Calculated properties

| compound | space group | case | functional | result |
|---|---|---|---|---|
| CuBSSe | Cc, monoclinic | ε_biax = -0.8% in the (100) plane | PET-OMAD-S (machine-learned potential) | energy relative to the unstrained cell 1.407 meV/atom; mean in-plane stress, positive in tension -1.844 GPa |
| LiGaSe2 | P-4m2, tetragonal | - | r2SCAN meta-GGA | electron effective mass 0.19 electron masses |